{"compound": "Ag", "space_group": "#225", "system": "free-standing (111) slab, 4.03 nm thick,, 17 atomic layers", "method": "PBEsol on rescaled r2SCAN geometries", "g(E_F), electronic density of states per atom at the Fermi level [states/(eV atom)]": 0.271}
{"compound": "gaseous IrOCl2", "system": "name: dichlorooxoiridium", "method": "CCSD(T)//ωB97X-D3(BJ)", "remark": "not checked against measurements; includes a large, rough spin-orbit shift; spin-contaminated", "VEA [eV]": 2.51}
{"compound": "Ba4Hf3O10", "space_group": "#139", "method": "r2SCAN+rVV10 with PBEsol's Born charges and ε∞", "static dielectric constant (at 0 K)": 29}
{"compound": "Nb", "space_group": "#229", "system": "free-standing (110) slab, 0.23 nm thick,, 1 atomic layer, 300 K, current along [1-1-1]", "method": "PBEsol + non-self-consistent spin-orbit coupling on rescaled r2SCAN geometries", "remark": "not checked against measurements", "G_ball/W [G₀/nm]": 7.29, "Sharvin conductance per unit cross section G_Sh/A [×10¹⁵ S/m²]": 2.43, "specific ballistic conductance (G/A) divided by its bulk value": 1.27, "electrical conductivity normalized to the bulk value for the same constant relaxation time": 1.30}
{"compound": "amorphous InGaZnO4", "system": "O atom (bonded to 1 In, 1 Ga and 1 Zn; 3.99 Å from the defect) at an O vacancy holding one H (charge -1; as H on metal; the missing O was bonded to 2 Ga and 1 Zn; nearest metals In at 2.0 Å, In at 2.1 Å, In at 2.4 Å, Ga at 2.8 Å and Ga at 3.5 Å)", "method": "LAK on r2SCAN geometries", "remark": "such values missed their lab check; a learned potential made the glass; it may ionize in a larger cell; metals trap two of the electrons, and in HSE06 such forms are almost never as stable as charge +1", "¹⁷O NMR quadrupolar coupling parameter C_Q [MHz]": 4.49}
{"compound": "clean Cu(111)", "system": "surface Cu atom (bonded to 9 Cu, and to C of the adsorbate; 0.1 Å above the adsorbate-free surface's top heavy atom; one of 3 alike) beside intact adsorbed CH3, coverage 1.14 per nm²", "method": "RPBE ΔSCF on r2SCAN+rVV10 geometries", "Cu 2p3/2 core-level binding energy relative to E_F (calibrated against one experimental peak) [eV]": 932.65, "Cu 2p3/2 binding energy shift relative to the substrate peak [eV]": -0.16}
{"compound": "gaseous BCl3(PMe3)⁻", "system": "doublet, in loosely held pieces, anion of: trichloro(trimethylphosphine)boron", "method": "ωB97X-D3(BJ)", "remark": "the ion is at best metastable", "minimum B-Cl distance [Å]": 1.842, "interatomic distance d(B-P) [Å]": 4.985}
{"compound": "gas-phase formation of Zn(SiH3)Cl and SiH3Cl from ZnCl2 and Si2H6 by silylation", "method": "PBE0-D3(BJ)//ωB97X-D3(BJ)", "remark": "not checked against measurements", "ΔH_rxn at 298 K [kJ/mol]": -1.6}
{"compound": "the second intermediate in the aqueous cleavage of the Si-F bond of Si(OSiH3)(OH)2-F (a cluster model of fluorinated SiO2) by water", "system": "3 further explicit waters, in pure water, associative path; at this point: adduct", "method": "ωB97M-V/SMD//B3LYP-D4", "bond order (Wiberg) of the Si–F linkage to the departing fragment": 0.47, "IAO net charge q(Si) of the central atom [e]": 1.91, "IAO atomic charge on the departing F atom [e]": -0.65}
{"compound": "monoclinic HfO2", "system": "W-for-Hf substitution", "method": "HSE06", "nearest-neighbor W-O distance (charge state +2) [Å]": 1.85, "W off-site displacement, q = +2 [Å]": 0.03, "nearest-neighbor W-O distance (charge state +1) [Å]": 1.91, "W off-site displacement, q = +1 [Å]": 0.05, "nearest-neighbor W-O distance (charge state 0) [Å]": 2.01, "W off-site displacement, q = 0 [Å]": 0.04}
{"compound": "reaction Rh(EtCp)(chd)(g) + 57/2 N2O(g) → Rh(s) + 13 CO2(g) + 6 H2(g) + 57/2 N2(g) + 5/2 H2O(g)", "system": "chd: 1,3-cyclohexadiene", "method": "optB88-vdW//rev-vdW-DF2", "remark": "this method missed its lab check, putting depositions too far uphill", "reaction energy without zero-point or thermal corrections [eV]": -67.68, "free energy of reaction, ΔG_r, at 200 °C and a partial pressure of 1 bar for each gas [eV]": -84.07, "free energy of reaction, ΔG_r, at 300 °C and a partial pressure of 1 bar for each gas [eV]": -86.99, "free energy of reaction, ΔG_r, at 400 °C and a partial pressure of 1 bar for each gas [eV]": -89.99}
{"compound": "Na2Si2O5 (amorphous)", "system": "reaction Si-O + H2O → Si-OH + H-O of one molecule with one Si-O bond, at one 1.57 Å bond picked for a low transition state, with the attacked Si bonded to 4 O, and the leaving O to 1 Si and 3 Na at angles of 92°, 100° and 147° to the bond", "method": "rev-vdW-DF2 on r2SCAN+rVV10 geometries", "remark": "not checked against measurements; a learned potential made the glass; other bonds change too; the search is unsure in glasses with a metal", "energy of the molecular precursor state relative to the gas-phase molecule plus the empty glass [eV]": -0.53}
{"compound": "amorphous RuO2 film on Ru(0001) bearing 3.8 OH/nm² (model of the native oxide on Ru)", "system": "H2 adsorbed, 1.57 nm² cell", "method": "r2SCAN+rVV10", "remark": "one patch of a glass that a learned potential made", "difference in cell dipole moment, after minus before adsorption (positive if its positive end points outward) [e Å]": 0.05, "work-function shift on adsorption [eV]": -0.06, "adsorption-energy ZPE correction [eV]": 0.13, "entropy change upon adsorption within the harmonic approximation, T = 250 °C, p = 1 bar [J/(mol K)]": -116}
{"compound": "TaCl4(a) → TaCl3(a) + Cl(a) on the Si-terminated (10-12) face of TaSi2", "method": "r2SCAN+rVV10//rev-vdW-DF2", "remark": "the same calculation in rev-vdW-DF2 missed its lab check", "E_a from the adsorbed reactant [eV]": 0.01}
{"compound": "monoclinic P21/c HfO2 co-doped with La (6.25%) and Nb (6.25%) on the cation sublattice", "system": "clamped to the polar phase's (001) plane at -2% biaxial strain, in its own lowest orientation, one quasi-random Hf28La2Nb2O64 cell", "method": "LDA", "remark": "not checked against measurements", "smallest of the three pseudocubic lattice parameters [Å]": 4.917, "second-longest pseudocubic lattice parameter [Å]": 5.099, "length of the longest pseudocubic cell edge [Å]": 5.319}
{"compound": "α-cristobalite SiO2(101) slab with single (Q3) silanols at a coverage of 4.9 nm⁻²", "system": "C atom (in a molecule with no bond to the surface; bonded to H and 2 C; one of 4 alike) of intact adsorbed benzotriazole, coverage 0.61 per nm²", "method": "PBEsol ΔSCF on r2SCAN+rVV10 geometries", "remark": "its lab check passed, but had no case like this", "C 1s core-electron binding energy (CEBE) from the adsorbate-free substrate's vacuum level on a scale anchored to one measured line [eV]": 290.63}
{"compound": "bare W(110)", "system": "MoCl5 adsorbed on a full inhibitor layer of ethanethiol (bound by EtSH → C2H5S* + ½ H2; 6.1 per nm²), 1.48 nm² cell", "method": "r2SCAN+rVV10", "remark": "not checked against measurements; the adsorbed precursor is ionized, so this holds only at about one per cell", "molecular E_ads, negative for exothermic adsorption [eV]": -2.01}
{"compound": "hexagonal GaN", "system": "interstitial Ni atom, charge +2, spin 1, about C3v symmetry, nucleus: Ga with 4 N at 1.91 to 2.01 Å and 1 Ni at 2.63 Å, 2.63 Å from the atom with the most spin, mean of 3 alike", "method": "HSE06", "atomic spin population (Voronoi partitioning) [electrons]": -0.002, "atomic s spin population ρ_s (PAW sphere) [electrons]": -0.001, "spin-up minus spin-down p occupation in the atom's PAW sphere [electrons]": -0.001, "d-orbital spin population in the atom's PAW sphere [electrons]": 0.001}
{"compound": "the aqueous cleavage of the Ga-N bond of GaCl2(H2O)-NH2 (a cluster model of GaN) by OH⁻", "system": "3 further explicit waters, etchant at 1 mol/L, hydrolysis", "method": "LC-ωPBE-D3(BJ)/SMD//B3LYP-D4", "remark": "this method missed its lab check; includes the metal's uptake of water; the metal may hold too few waters", "ΔG of the reactant complex vs. separated reactants (25 °C) [kJ/mol]": -19.5, "free energy change from the separate reactants to the Ga-N bond-breaking transition state at 25 °C [kJ/mol]": 7.5, "Gibbs free energy of the product complex relative to the separated reactants at 25 °C [kJ/mol]": -10.9}
{"compound": "ring-opening step cyclo[CCCHCHCCCHCH]* → CHCHCCCHCHCC* on Al/Ir-terminated IrAl(110)", "method": "r2SCAN+rVV10//rev-vdW-DF2", "remark": "not checked against measurements", "ΔE of reaction with adsorbates at infinite separation [eV]": 0.12}
{"compound": "Ir", "space_group": "#225", "system": "substitutional Mg on the Ir site at the (111) intrinsic stacking fault", "method": "r2SCAN", "remark": "not checked against measurements", "segregation energy at the site closest to the fault plane (negative = bound) [eV]": -0.377}
{"compound": "gas-phase dissociative ionization e⁻ + W(vinyl)F5 → WF5 + C2H3⁺ + 2 e⁻", "method": "ωB97M-V//ωB97X-D3(BJ)", "remark": "not checked against measurements; far from the other functionals", "thermodynamic energy threshold E_thr at 0 K [eV]": 10.74}
{"compound": "Si(111) with a monolayer of H (one on each outermost Si atom)", "system": "etch step (*Si)GeH2Cl → *SiH + GeHCl(g) (GeHCl leaving), 1.15 nm² cell", "method": "r2SCAN+rVV10", "remark": "its k-points omit Γ, so the gap may be too wide", "theoretical energy gap E_g of the thin slab with its surface states prior to the reaction [eV]": 1.43, "theoretical post-step slab gap (thin slab, incl. surface states, free of gaseous products) [eV]": 1.43}
{"compound": "stumpflite (PtSb)", "system": "r2SCAN structure", "method": "LAK", "Fermi velocity averaged over the Fermi surface [×10⁵ m/s]": 9.61}
{"compound": "BuOH adsorbed on amorphous Al2O3 with 7.2 OH per nm²", "system": "coverage 0.90 per nm², intact", "method": "rev-vdW-DF2//r2SCAN+rVV10", "remark": "not checked against measurements; one small patch, and a learned potential made the glass; the surface is metastable, as it has a lower form", "binding energy to the surface (negative if bound) [eV]": -1.19}
{"compound": "an O vacancy in a stack of amorphous Al2O3 between Pt(111) electrodes", "system": "2.3 Å from the electrode's outer plane at interface 1, at a site bonded to 2 Al + 1 Pt, 9.9×10¹³ per cm²", "method": "LAK", "remark": "one site in one model; only metastable here; run without spin", "Bader electron transfer from the defect to the electrode": 1.18}
{"compound": "adsorbed BHF2 on Ru(0001)", "method": "r2SCAN+rVV10//rev-vdW-DF2", "remark": "the same calculation in rev-vdW-DF2 missed its lab check on binding energies", "adsorption free energy in the harmonic approximation at 200 °C and 10 Pa [eV]": -0.17, "adsorption free energy in the harmonic approximation at 300 °C and 10 Pa [eV]": 0.06, "adsorption free energy in the harmonic approximation at 400 °C and 10 Pa [eV]": 0.29}
{"compound": "unimolecular decomposition of TiOBr(g) to TiO(g) and Br(g)", "method": "ωB97M-V//ωB97X-D3(BJ)", "remark": "not checked against measurements", "BDE(0 K) [eV]": 4.01}
{"compound": "bcc Mo symmetric tilt Σ9 (221)/[1-10] GB with Mg solute", "system": "substituting for Mo 2.7 Å from the boundary plane, one solute atom per 0.89 nm²", "method": "r2SCAN", "remark": "this method missed its lab check", "segregation energy ΔE_seg from a bulk Mo substitutional site (negative if bound) [eV]": -0.28}
{"compound": "a 5-atom Mg cluster on graphene", "system": "lowest form found, unreacted with the surface", "method": "r2SCAN+rVV10", "remark": "this method missed its lab check; a larger cell may hold a lower, longer shape", "cluster binding energy per atom vs. separated adatoms on the surface (positive = bound) [eV]": 0.47, "energy to remove one atom from the cluster as an isolated adatom [eV]": 0.78, "energy per atom above the bulk-metal reference [eV]": 1.20, "average binding energy per atom of the supported cluster, free-atom reference (positive = bound) [eV]": 0.61, "energy required to break up into separate 3- and 2-atom clusters on the surface [eV]": 1.68}
{"compound": "gas-phase dissociative attachment (e + CrO2(OH)2 → OH + CrO2(OH)⁻)", "method": "PBE0-D3(BJ)//ωB97X-D3(BJ)", "remark": "not checked against measurements; the double hybrid and the other functionals disagree", "thermodynamic energy threshold E_thr at 0 K [eV]": 0.60}
{"compound": "an isolated pair of neutral Co and Pd atoms", "system": "lowest electronic state found, relative to the separate atoms", "method": "scalar-relativistic CCSD(T)", "remark": "not checked against measurements; less sure, as one determinant describes the pair poorly", "pair interaction energy at an interatomic distance of 1.5 Å [eV]": 10.01, "pair interaction energy at an interatomic distance of 1.6 Å [eV]": 5.366}